First-principles data

PBE0-D3(BJ) gives gaseous [Mg(NiPr2)2]2 a d_min(Mg-N), central atom to ligand of 1.960 angstrom, a longest Mg-N bond length, centre to ligand of 2.115 angstrom, an IAO net atomic charge on the central magnesium atom of 1.53 e, a net atomic charge of the central magnesium atom by Bader partitioning of 1.70 e and an internuclear distance between the central atoms of 2.910 angstrom. r2SCAN gives interstitial B diffusion in platinum (Fm-3m, No. 225) (at the highest-energy saddle point for 3D diffusion, B coordinated by 4 Pt) (remark: run without spin, though r2SCAN would give the crystal moments) a shortest B-Pt interatomic distance of 1.93 angstrom, a d(B–nearest ideal Pt site) of 1.61 angstrom and a jump length of B of 1.70 angstrom. LAK on r2SCAN geometries predicts that an O atom (bonded to 1 In, 1 Ga and 1 Zn; 2.54 Å from the defect) at an O vacancy (charge +2; the missing O was bonded to 2 In and 1 Ga; nearest metals In at 2.2 Å, Ga at 2.3 Å, In at 2.4 Å, In at 3.3 Å and Ga at 3.6 Å) in underdense amorphous InGaZnO4 of density 5.53 g/cm³ (remark: such values missed their lab check; a learned potential made the glass) has an oxygen-17 quadrupolar coupling C_Q of 3.62 MHz. ωB97M-V without VV10//ωB97X-D3(BJ) gives gaseous MoCl5(OH) (name: pentachloro(hydroxo)molybdenum) a dipole moment μ of 1.68 D. r2SCAN+rVV10 gives (benzene)(1,3-cyclohexadiene)ruthenium adsorbed on Ru(0001), with a full layer of H in fcc hollows (coverage 0.99 per nm², intact) an E_def,surf of 0.00 eV, an adsorbate deformation energy of 0.02 eV, a ΔE_int of the deformed adsorbate and slab of -0.76 eV and a non-local van der Waals contribution to the adsorption energy of -0.56 eV. r2SCAN predicts that a Ga atom (bonded to 4 O; 2.77 Å from the defect) at an O vacancy (charge +2; the missing O was bonded to 1 In, 1 Ga and 2 Zn; nearest metals Zn at 1.9 Å, In at 2.4 Å, Zn at 2.8 Å, Ga at 2.8 Å and Ga at 3.6 Å) in amorphous 2:1:1 indium-gallium-zinc oxide (remark: such values missed their lab check; a learned potential made the glass; includes a lasting rearrangement of the glass) has a ⁷¹Ga quadrupolar coupling constant C_Q of 18.4 MHz and an asymmetry parameter of the nuclear quadrupole interaction of 0.13. PBEsol gives ZrO2:La,Ti (P21/c monoclinic), La on 6.25% and Ti on 3.12% of cation sites, compensating vacancies on 1.56% of O sites (fully relaxed Zr29La2TiO63 supercell, one special quasi-random structure) (remark: not checked against measurements) an energy relative to the polar o-phase (Pca2_1) of -32.4 meV per formula unit. LAK on r2SCAN geometries gives a Zn atom (bonded to 3 O at 1.82 to 1.94 Å) in amorphous 4:1:1 indium-gallium-zinc oxide (quenched, defect-free, sample ID 2) (remark: such values missed their lab check; a learned potential made the glass) a ⁶⁷Zn quadrupolar coupling constant C_Q of 57.5 MHz. PBE0-D3(BJ) gives gaseous Sc(SH)3 a μ of 0.04 D, a HOMO energy, E_HOMO of -7.84 eV, a calculated E_gap (HOMO-LUMO) of 5.28 eV, a zero-point correction of 67.0 kJ/mol, a standard-state entropy at 298 K of 381 J/(mol K) and a strongest infrared absorption peak, harmonic wavenumber of 389 1/cm. HSE06 predicts that As_N defect in a freestanding h-BN monolayer has a stable charge state at midgap Fermi level of 0.00 e and an only stable charge state of 0.00 e. ωB97M-V//ωB97X-D3(BJ) predicts that the gas-phase dissociation Ir(Me-amd)(C2H4)2⁺ → Ir(Me-amd)(C2H4)⁺ + C2H4 (Me-amd: N,N'-dimethylacetamidinato) (remark: not checked against measurements) has a dissociation energy D_0 of 1.69 eV. RPBE//rev-vdW-DF2 predicts that the reaction MoCp(CO)2(NO)* → MoCp(CO)(NO)* + CO* on Mo(110) precovered with 11.4 O per nm² (slab cell with a surface area of 1.75 nm²) (remark: the layer rearranges into a higher form than its reference, and a lower one may exist; the layer has a lower arrangement that the search missed; the barrier may be too high, as the path starts above the reactants' lowest state) has an activation energy from the adsorbed reactant of 1.28 eV and a reverse barrier referenced to the products adsorbed separately of 2.08 eV. transition-state theory on r2SCAN+rVV10 (no better than guessing on published processes) gives the initial uptake of MoO2Cl2 after the inhibitor aniline (100 Pa; a full layer wherever it stays) on clean Mo(110) surface versus an a-Ta2O5 surface with 4.7 OH groups per nm² (precursor pressure of 10 Pa) (remark: this method missed its lab check on sticking probabilities; first steps on ideal surfaces, not a film's selectivity; one patch of a glass that a learned potential made; the limits are for a further step that takes 1 s or no time; the slab has a lower form; this approach missed its lab check on selectivity; uptake on Mo(110) may be too high) a lower bound on the base-10 logarithm of the uptake rate on Mo(110) relative to Ta2O5 at 250 °C of 5.7, a lower bound on the base-10 logarithm of the uptake rate on Mo(110) relative to Ta2O5 at 400 °C of 2.4, a lower bound on the base-10 logarithm of the uptake rate on Mo(110) relative to Ta2O5 at 550 °C of 2.1, a log10(uptake rate on Mo(110) / uptake rate on Ta2O5) at 250 °C, upper limit of 22.4, a log10(uptake rate on Mo(110) / uptake rate on Ta2O5) at 400 °C, upper limit of 21.6 and a log10(uptake rate on Mo(110) / uptake rate on Ta2O5) at 550 °C, upper limit of 20.9. B2GP-PLYP-D3(BJ)//ωB97X-D3(BJ) gives the BH3 + PH3 dissociation channel of the isolated BH3(PH3) molecule (remark: not checked against measurements) a bond dissociation energy at 0 K of 0.90 eV. RPBE on r2SCAN geometries predicts that gold on the copper sublattice at the γus configuration for (111) slip by 1/6[11-2] in copper (Fm-3m, No. 225) (remark: not checked against measurements) has a segregation energy at the site closest to the fault plane (negative = bound) of -0.054 eV. r2SCAN on HSE06 geometries predicts that Sc on Si's site in diamond cubic Si (Fd-3m) (charge 0, spin 1/2, about Cs symmetry, nucleus: Si with 4 Si at 2.32 to 2.36 Å, 2.32 Å from the atom with the most spin) (remark: sensitive to the k-mesh) has a net spin within the atom's Voronoi cell of 0.013 electrons. a collision-limit estimate on PBE0-D3(BJ) gives the gas-phase reaction BMe2(NHMe) → BMe2 + NHMe (remark: not checked against measurements) an upper bound on log10(k∞/s⁻¹) at 200 °C of -38.3, an upper bound on log10(k∞/s⁻¹) at 300 °C of -28.2 and an upper bound on log10(k∞/s⁻¹) at 400 °C of -21.0. ωB97M-V//ωB97X-D3(BJ) gives gaseous GaCl(OEt) (name: chloro(ethoxo)gallium) a Ga 4s character of the excess-electron orbital in the relaxed anion of 44 %, a Ga 4p character of the excess-electron orbital in the relaxed anion of 20 %, a Cl 3p character of the excess-electron orbital in the relaxed anion of 18 %, an O 2p character of the excess-electron orbital in the relaxed anion of 9 % and a root-mean-square radius of the excess electron's orbital at the optimized anion geometry of 2.0 angstrom. HSE06 on r2SCAN geometries gives an In atom (bonded to 5 O and 1 H; to 5 O without the defect; 2.10 Å from the defect) at interstitial H (charge -1; as H on metal; nearest metals In at 1.9 Å, In at 1.9 Å, In at 2.1 Å, In at 3.0 Å and In at 3.2 Å) in In-Zn-O in the amorphous phase (In:Zn at. ratio 5:1) (remark: such values missed their lab check, which had only other elements; a learned potential made the glass; usually not the lowest form at this charge) a quadrupole coupling constant C_Q of ¹¹⁵In of 191 MHz. r2SCAN + a Boltzmann size-effect model gives AuCd-type MoIr (single-crystalline, (110) top surface, in-plane current with I ⟂ [001], specularity parameter p = 0 at all surfaces) (remark: not checked against measurements; its bulk resistivity comes from a calculation that missed its lab check; the phonons aren't converged) a resistivity of a 5 nm wide square wire at 295 K of 24.5 uOhm cm, a resistivity of a 10 nm wide square wire at 295 K of 17.8 uOhm cm and a resistivity of a 20 nm wide square wire at 295 K of 14.4 uOhm cm. scalar-relativistic r2SCAN gives a pair of neutral Sc and Pd atoms in vacuum (lowest-energy state found, classical scattering from the repulsive branch, as a function of c.m. collision energy) (remark: not checked against measurements) a transport cross section at 100 eV of 3.79 Å², a transport cross section at 300 eV of 2.41 Å², a transport cross section at 1000 eV of 1.35 Å² and a transport cross section at 3000 eV of 0.688 Å². ωB97M-V//ωB97X-D3(BJ) predicts that the gas-phase ion-pair formation e⁻ + cyclohexene → C6H9⁺ (SMILES [CH]1C=CCCC1) + H⁻ + e⁻ (remark: not checked against measurements) has a thermochemical threshold Eth(0 K) of 9.66 eV. PBEsol ΔSCF on r2SCAN+rVV10 geometries predicts that a Cl atom (bonded to Hf; one of 4 alike) of intact adsorbed HfCl4 on α-cristobalite SiO2(101) with 4.9 F per nm² (coverage 0.61 per nm²) (remark: its lab check passed, but had no case like this) has a Cl 2p3/2 BE (vs. E_vac of the adsorbate-free surface, one-point calibration to experiment) of 205.31 eV. r2SCAN gives N_O in a-In2O3 (charge -1, as a nitride ion, with N bonded to In at 2.05 Å, In at 2.09 Å, In at 2.14 Å, In at 2.26 Å) (remark: a learned potential made the glass) a maximum harmonic wavenumber ν̃_max of the defect atoms, host held fixed of 697 1/cm and a Bader charge of that N of -1.54 e.